DFT results

Task: estimate the r²SCAN result for 6H-SiC (P6_3mc, no. 186).
Answer: strong-absorption onset (α = 10 μm⁻¹) 5.066 eV, optical reflectance for 589 nm light 20.43 %, n at 589 nm 2.650, k at 589 nm 0.000, n at 193 nm 3.969 and k at 193 nm 1.238
When it is measured, the refractive index is 2.7 (6H).

Task: estimate the GGA-PBEsol result for CsClF6 (R-3, no. 148).
Answer: strong-absorption onset (α = 10 μm⁻¹) 3.358 eV, optical reflectance for 589 nm light 11.49 %, n at 589 nm 2.026 and k at 589 nm 0.000